| crystal | space group | case | functional | remark | result |
|---|---|---|---|---|---|
| Cu<sub>2</sub>TcCl<sub>6</sub> | R-3, #148 | - | HSE06 | - | calculated least direct gap 1.93 eV |
| Ag<sub>3</sub>InI<sub>6</sub> | C2, #5 | - | r2SCAN+rVV10 | - | formation energy -0.39 eV per atom |
| Mg2HgTe3 | Cc | (010) surface | band alignment in G0W0 (on r2SCAN's bands) | - | ionisation energy by G0W0 6.74 eV; electron affinity by G0W0 4.21 eV |
| (110) KBi<sub>2</sub> surface | Fd-3m, #227 | - | r2SCAN+rVV10 | - | surface energy 0.39 J/m² |
| LaCoNi<sub>4</sub> | Cmmm, #65 | - | r²SCAN | - | largest atomic moment 1.92 μB; magnetisation 0.44 T; size of the spin polarisation at Fermi level 58 %; lead of parallel spins over the best other order 26 meV per magnetic atom |
| double perovskite Sr<sub>2</sub>CuIrO<sub>6</sub> | - | - | r2SCAN+U | - | volume 12.3 Å³ per atom |
| TmPtGa | Pnma | - | r²SCAN | 4f moments left out | net magnetic moment 0.00 μB per atom |
| LiScTeSe | P3m1, #156 | - | r2SCAN+rVV10 | - | net magnetic moment 0.00 μB per atom |